Calculated properties

We ran r²SCAN on CaNb$_{4}$O$_{11}$ (P6$_{3}$22) (absolute temperature 300 K) and found that its median heat-carrier MFP is 4.6 nm, its median v$_{g}$ (heat carriers) is 3.3 km/s and its median heat-carrier lifetime is 1.6 ps.